| Crystal | Space group | Case | Functional | Result |
|---|---|---|---|---|
| MgRu$_{16}$Zn$_{2}$Si | C2/m | - | r2SCAN | density 10.77 g/cm³; energy above competing phases 107 meV/atom; cohesive energy 5.51 eV/atom; states at Fermi level 0.71 per eV per atom |
| CuS$_{4}$O$_{13}$ | P$\bar{1}$ | scheme: MBD-FI, parts: layers | HSE06+TS (on r2SCAN+U+rVV10's structures) | exfoliation energy in HSE06+TS 10.4 meV/Å² |
| Hf$_{2}$Te | I4/mmm | - | r2SCAN | formation energy -0.38 eV/atom |
| Ca$_{11}$MgGa$_{8}$Al$_{3}$Si$_{12}$AsN$_{36}$ | P1 | - | r2SCAN | bulk modulus 170 GPa |
| Zr$_{36}$BeAl$_{17}$C$_{18}$ | P$\bar{6}$m2 | - | r2SCAN | volume 17.4 Å³/atom |
| IrGe$_{2}$(210) surface | Cmce | - | r2SCAN | work function 4.80 eV |
| LaPtCd$_{2}$ | Cmcm | - | r2SCAN+rVV10 | volume 22.9 Å³/atom |
| SiOS$_{3}$ | R$\bar{3}$ | - | HSE06 | computed band gap 3.35 eV |
| Mo6AlSi | Pm-3 | - | r2SCAN | bulk modulus 250 GPa |
| Ag$_{7}$CuP$_{8}$N$_{16}$(100) surface | P$\bar{4}$ | - | r2SCAN | surface energy 1.50 J/m2 |
| SnGeSi2 | I-42d | - | r2SCAN+rVV10 | formation energy 0.10 eV/atom |
| Mg$_{2}$BePCl$_{3}$ | P$\bar{3}$m1 | - | SCAN | magnetic moment 0.00 μB/atom |
| HgW$_{2}$Se$_{2}$S$_{2}$ | P6$_{3}$/mmc | - | r2SCAN | formation energy -0.63 eV/atom |
| KNaBa7Al12O24Te | R3m | - | r2SCAN | density 3.51 g/cm³; energy above competing phases 14 meV/atom; cohesive energy 5.94 eV/atom |
| ThAgZn | P6$_{3}$/mmc | - | r2SCAN | shear modulus 36 GPa; Young's modulus 95 GPa |
| K2Ti3Sb2Te2 | P-3m1 | (0001) surface | r2SCAN+rVV10 | work function 2.82 eV |